Calculated properties

With DFT-HSE06, we obtain for PbLa$_{3}$Te$_{3}$ (space group C2) a theoretical band-gap energy of 0.16 eV.
With DFT-PBE, we obtain for A15 W an incompressibility of 298 GPa. In experiments on W (Im-3m), the bulk modulus is 323.2 GPa (298 K, isothermal).
With r2SCAN+D4 with independent particles and HSE06's gap, at 589 nm, we obtain for tungstenite (WS$_{2}$) (space group P6$_{3}$/mmc) (gap: HSE06, wavelength: 589, thickness: 500) a n at 589 nm (for ħω < direct E$_{g}$) of 3.85 and a birefringence at 589 nm (if below the direct band gap) of 1.280.
Calculations on InGaCm$_{2}$O$_{6}$ (space group P2$_{1}$/c) with DFT-r2SCAN yield a largest atomic magnetic moment of 6.38 μ_B, a net magnetization of 0.00 T and a lowest energy among non-FM spin configurations, referenced to FM of -9 meV per magnetic atom.
Calculations on Pb$_{2}$MgF$_{6}$ (space group R3) with DFT-HSE06 yield a theoretical band-gap energy of 5.83 eV.
Calculations on RbMgSb (space group P4/nmm) with DFT-r2SCAN yield a net magnetic moment μ of 0.00 Bohr magnetons per atom.
Calculations on La$_{2}$Rh$_{2}$Pb (space group P4/mbm) with DFT-r2SCAN yield an E$_{form}$ of -0.78 eV/atom.
With HSEsol, we obtain for RbSnI3 (space group Pm-3m) an E$_{form}$ of -0.94 eV/atom.
Calculations on CuPF$_{6}$ (space group R$\bar{3}$) with DFT-r2SCAN yield an E$_{form}$ of -2.36 eV/atom.
With r2SCAN+U, we obtain for NaMgFeF$_{6}$ (space group P$\bar{3}$1c) (gap: HSE06, wavelength: 589, thickness: 500) a theoretical Kane energy E$_{P}$ of the lowest direct interband transition of 0.00 eV.
Calculations on RbV$_{2}$HSe$_{2}$ (space group P4/mmm) with DFT-HSE06 yield a theoretical band-gap energy of 1.63 eV.
Calculations on BaU2O7 (space group I41/amd) with DFT-r2SCAN yield a ρ$_{calc}$ of 7.84 g/cm3, an energy above the convex hull of competing phases of -21 meV per atom and a cohesive energy of 6.66 eV/atom.